Calculations on RhRu (space group Pmma, orthorhombic) with PBEsol yield a resistivity ρ at 300 K of 10 μΩ cm.
Calculations on AgKGeCl6 (space group F-43m, cubic) with HSE06 yield a computed Eg^dir of 3.243 eV.
With PBEsol, we obtain for Ti2HfSiC4 (space group P3m1, trigonal) (ε_biax = +1.6% in the (0001) plane, all other strains zero) a strain energy Es of 8.039 meV per atom and a ⟨σ∥⟩ (tension positive) of 6.090 GPa.
Calculations on Y2Ir2Zn (space group Immm) with PBEsol yield a polycrystalline longitudinal sound velocity of 4.235 km/s, a polycrystalline shear wave velocity of 2.035 km/s and a Debye temperature ΘD from the average sound velocity of 253.2 K.
With LDA, we obtain for SnBa2GeO6 (space group P21, monoclinic) (remark: doubtful: it includes the strain energy of another functional's geometry) an enthalpy of formation of -2.4 eV/atom.
Calculations on zinc-blende CdTe (space group F-43m) (at 1 GPa) with r2SCAN yield an isotropic shear modulus μ (Hill approximation) of 13.77 GPa, a Hill-averaged Young's modulus of 37.47 GPa, a C11 of 55.40 GPa, a C12 of 39.33 GPa and a C44 of 19.76 GPa. As measured, CdTe (F-43m) at ambient pressure has a shear modulus of 13.9 GPa (polycrystal). As measured, CdTe (cubic, F-43m) at ambient pressure has a Young's modulus of 36.52 GPa. As measured, CdTe (zinc blende, F-43m) at ambient pressure has a C12 of 37.4 GPa (298 K). As measured, CdTe (zincblende, F-43m) at ambient pressure has a C11 of 53.51 GPa (298 K) and a C44 of 20.95 GPa.
Calculations on Sn3InC3N (space group Pm, monoclinic) with SevenNet-0 (machine-learned potential) yield an enthalpy of formation of 0.6 eV/atom.
Calculations on InBi3S6 (space group R3m, rhombohedral) (+4.5% (0001) biaxial strain) with r2SCAN+D3(BJ) yield a cell volume per atom of 26 Å3/atom.
Calculations on AlYO2S (space group P4mm, tetragonal) with PBEsol yield an isotropic shear modulus μ (Hill approximation) of 68.55 GPa, a Hill-averaged Young's modulus of 173.9 GPa, a C11 of 247.8 GPa, a C12 of 111.0 GPa and a C13 of 65.37 GPa.
With PBEsol, we obtain for RhW3 (space group Fm-3m, cubic) a N(E) within ~0.2 eV of EF of 1.473 states/eV per atom, a ⟨vF⟩ of 2.779 10⁵ m/s, an isotropic shear modulus μ (Hill approximation) of 47.72 GPa, a Hill-averaged Young's modulus of 136.1 GPa, a C11 of 312.9 GPa and a C12 of 302.9 GPa.
Calculations on Cd2MgSeSTe (space group Cm, monoclinic) (ε_biax = +3% in the (001) plane, all other strains zero) with PET-OMat-S+D3(BJ) (machine-learned potential) yield a strain energy Es of 15.82 meV per atom and a ⟨σ∥⟩ (tension positive) of 2.785 GPa.
Calculations on Hf2Si (space group I4/mcm, tetragonal) (-2% uniaxial strain parallel to [110]) with HSE06 (remark: without LO-TO splitting) yield a maximum zone-center phonon frequency (no LO-TO splitting) of 361 cm^-1.
With r2SCAN, we obtain for Zn4YCd (space group P6/mmm, hexagonal) (in the unit cell of MgYZn4) a bulk resistivity × MFP, c direction of 13.34 10⁻¹⁶ Ω m².
Calculations on RuVTiC (space group P-3m1, trigonal) with MACE-MPA-0 (machine-learned potential) yield an isotropic shear modulus μ (Hill approximation) of 67.90 GPa, a Hill-averaged Young's modulus of 184.6 GPa, a C11 of 343.9 GPa, a C12 of 161.8 GPa, a C13 of 144.4 GPa and a C33 of 373.9 GPa.
With r2SCAN, we obtain for IrCoHf2La (space group Cmcm, orthorhombic) a D_calc of 11.79 g/cm^3, a ⟨dNN⟩ of 2.685 Å, a lattice parameter a of 6.320 Å, a cell length b of 10.56 Å, a unit-cell parameter c of 6.309 Å and an average distance from the Hf site to its 4 nearest neighbors of 2.641 Å.
Calculations on CaLuNi2As2 (space group P-3m1) with r2SCAN yield a D_calc of 7.324 g/cm^3, a ⟨dNN⟩ of 2.540 Å, a lattice parameter a of 3.987 Å, a unit-cell parameter c of 7.941 Å and an average distance from the Lu site to its 12 nearest neighbors of 2.962 Å.
With PBEsol, we obtain for Ca5NbO6 (space group C2/m) a cell volume per atom of 13 Å3/atom.
With PBE0+SOC, we obtain for ThCa2S4 (space group Cmmm, orthorhombic) (-4.5% uniaxial strain parallel to [001]) a computed Eg^dir of 4.073 eV.
Calculations on CsScS2 (space group P63/mmc) (at 6 GPa) with r2SCAN yield a computed Eg^dir of 2.888 eV.
With PBEsol, we obtain for TiHfZnMgN4 (space group P2/m, monoclinic) an isotropic shear modulus μ (Hill approximation) of 117.4 GPa, a Hill-averaged Young's modulus of 296.5 GPa, a highest Gamma-point phonon wavenumber of the calculated cell of 686.0 cm^-1, an isotropic Poisson ratio (VRH) of 0.263, a polycrystalline longitudinal sound velocity of 6.997 km/s and a polycrystalline shear wave velocity of 3.970 km/s.
Calculations on CoNi3Nb2 (space group R-3m, rhombohedral) with PBEsol yield a N(E) within ~0.2 eV of EF of 1.548 states/eV per atom, an isotropic shear modulus μ (Hill approximation) of 105.7 GPa, a Hill-averaged Young's modulus of 276.6 GPa, a C11 of 382.4 GPa, a C12 of 186.8 GPa and a C13 of 154.9 GPa.
With PBEsol, we obtain for GaPbCsCl6 (space group P312, trigonal) (remark: without LO-TO splitting) a maximum zone-center phonon frequency (no LO-TO splitting) of 267 cm^-1.
With PBEsol, we obtain for ordered Hf0.5Zr0.5O2 (space group Pmn21, orthorhombic) a cell volume per atom of 10 Å3/atom.
With PBEsol, we obtain for In3GaNSb3 (space group R3m) an enthalpy of formation of 0.2 eV/atom.
With PBEsol, we obtain for RbGeSbBr6 (space group P312, trigonal) (+1% uniaxial strain parallel to [0001]) a cell volume per atom of 38 Å3/atom.
With PET-OMat-S (machine-learned potential), we obtain for Zn2Cd3Se2Te3 (space group R3m, rhombohedral) a cell volume per atom of 31 Å3/atom.
Calculations on Ca6STeSe4 (space group C2/m, monoclinic) with SOGGA11 (remark: doubtful: it includes the strain energy of another functional's geometry) yield an enthalpy of formation of -1.9 eV/atom.
With HSE06, we obtain for ordered Sn0.125Ge0.125Si0.75 (space group Pmm2, orthorhombic) (+3% [010]/[001] shear strain) a computed Eg^dir of 0.817 eV, a strain energy Es of 4.323 meV per atom and a shearing stress (τ) of 2.098 GPa.
With LDA, we obtain for Al2CoRu (space group Cmmm, orthorhombic) an enthalpy of formation of -0.7 eV/atom.
With HSE06+D3(BJ), we obtain for HgB2C8N8 (space group P-3m1, trigonal) a cell volume per atom of 16 Å3/atom.
Calculations on LiFe2IO6 (space group R3) with CAM-B3LYP yield a lowest Γ-point phonon frequency excluding acoustic modes (imaginary reported as negative) of -65.21 cm^-1.
Calculations on PtTaSe3Te (space group Cm, monoclinic) (-3.6% (100) biaxial strain) with r2SCAN+D3(BJ) (remark: without LO-TO splitting) yield a maximum zone-center phonon frequency (no LO-TO splitting) of 265 cm^-1.